DFT results

1. non-crystalline InGaZnO4, Ga atom (with a share of the trapped electrons; neighbours O at 1.88, 1.89 and 1.90 Å; nearest metal Ga at 2.60 Å; 1.56 Å from the defect) at an O vacancy (charge 0; the missing O was bonded to 2 Ga and 1 Zn; nearest metals Ga at 1.6 Å, Ga at 1.6 Å, Zn at 2.0 Å, Zn at 3.8 Å and In at 3.8 Å): LAK on r2SCAN geometries (remark: such values missed their lab check; a learned potential made the glass) quadrupole coupling C_Q of ⁷¹Ga 13.9 MHz, field-gradient asymmetry η 0.40